Simulation summary

| formula | space group | case | theory | remark | highest zone-center phonon frequency [cm⁻¹] |
|---|---|---|---|---|---|
| PbO (lead(II) oxide) | P6$_3$/mmc | same cell size and shape as BaO | r2SCAN meta-GGA | without LO-TO splitting | 317 |
| CaAl$_2$O$_4$ (monocalcium aluminate) | P2$_1$/m | under biaxial strain of -1.6% in the (001) plane | rigid-ion Morse (force field) | without LO-TO splitting | 872 |